Calculated properties

We ran rev-vdW-DF2 on AlF2(ads) → AlF(ads) + F(ads) on the Rh(211) surface (remark: this method missed its lab check) and found that its activation barrier from the adsorbed reactant is 0.74 eV. We ran optB88-vdW//rev-vdW-DF2 on the reaction Ru(EtCp)(dmpd)* → Ru(EtCp)* + dmpd* on Ru(10-11) (dmpd: 2,4-dimethylpentadienyl) (remark: the same calculation in rev-vdW-DF2 missed its lab check; the path may rise further; only an estimate, as no saddle converged) and found that its activation barrier from the adsorbed reactant is 0.52 eV and its energy of the transition state relative to the gas-phase reactant is -1.23 eV. When SiHBr(ads) → SiBr(ads) + H(ads) on the Mo(321) surface is calculated with r²SCAN+rVV10//rev-vdW-DF2 (remark: the same calculation in rev-vdW-DF2 missed its lab check; the path may rise further; only an estimate, as no saddle converged; the top lies below the separated reactants or products), the activation barrier from the adsorbed reactant is 0.14 eV. We ran RPBE//rev-vdW-DF2 on CH3F(ads) → CH3(ads) + F(ads) on the Ir(211) surface and found that its activation barrier from the adsorbed reactant is 1.36 eV and its energy of the transition state relative to the gas-phase reactant is 1.45 eV. We ran RPBE//rev-vdW-DF2 on the reaction HBr* → Br* + H* on Si-terminated C54-TiSi2(111) precovered with 8.8 Br per nm² (periodic surface cell of 1.36 square nanometres) (remark: the surface itself rearranges; an adsorbed state may be short-lived; the layer has a lower arrangement that the search missed; the layer rearranges into a higher form than its reference, and a lower one may exist; the search may have missed a lower arrangement of the layer; may include a further rebuilding of the surface; the layer is metastable) and found that its activation barrier from the adsorbed reactant is 1.25 eV.